| Compound | Symmetry | Functional | Average volume per atom [A^3/atom] |
|---|---|---|---|
| ScB2N3 | Fmm2 | r2SCAN+rVV10 | 9.9 |